Compound; Case; Functional; Remark; Result
Ga vacancy with added 2 H near the interface of Al2O3 on As-terminated In0.5Ga0.5As(001); d = 5.4 Å into In0.5Ga0.5As, interface 1: upper As-term. In0.5Ga0.5As(001)/Al2O3; TASK; "one site in one model; one charge is only metastable; the same calculation in HSE06 missed its lab check"; "ε(+1/0) − E_VBM, In0.5Ga0.5As -0.24 eV; ε(+1/-1) − E_VBM, In0.5Ga0.5As -0.16 eV; ε(0/-1) − E_VBM, In0.5Ga0.5As -0.09 eV"
As vacancy near the pseudomorphic In0.5Ga0.5As/InP(001) interface; 9.6 Å into In0.5Ga0.5As from interface no. 2, site having 2 Ga and 2 In atoms as bonding partners; TASK; "one site in one model; a metastable level in HSE06; not converged with the cell's size; the same calculation in HSE06 missed its lab check"; ε(0/-1) − E_VBM, In0.5Ga0.5As 0.68 eV
As vacancy near the pseudomorphic In0.5Al0.5As/In0.5Ga0.5As(001) interface; 6.6 Å into In0.5Ga0.5As from interface no. 1, site having 2 Ga and 2 In atoms as bonding partners; TASK; "one site in one model; one charge is only metastable; the defect moves or rebonds away from this site; not converged with the cell's size; the same calculation in HSE06 missed its lab check"; "ε(-1/-3) − E_VBM, In0.5Ga0.5As 1.04 eV; ε(-2/-3) − E_VBM, In0.5Ga0.5As 0.96 eV"